DFT results

Formula & System & Functional & Result \\
\hline
[Ru(C3H4N2)2(H2O)4]²⁺ complex in water & octahedral, singlet, ligand bound by 2 ring N, protonated at ring N ×2; ligand, in any protonation state: imidazole & B3LYP-D4/C-PCM with no outer waters & length of the O–H bond to the most positive H atom 0.972 angstrom; zero-point energy 653.6 kJ/mol; CN_Ru 6 \\
aqueous [WOF3(OH)(H2O)]⁻ & distorted octahedral, doublet & B3LYP-D4/C-PCM with no outer waters & length of the O–H bond to the most positive H atom 0.971 angstrom; zero-point energy 120.8 kJ/mol; CN_W 6 \\